DFT results

HSE06 ΔSCF on r2SCAN geometries gives Pt on Al's site in alpha-Al2O3 (R-3c) (charge +1, atom: Al with 6 O at 1.82 to 2.06 Å, 2.7 Å from the defect) (remark: such values missed their lab check, which had only other elements) a core-level Al 2p binding-energy shift (relative to the perfect crystal) of 0.80 eV.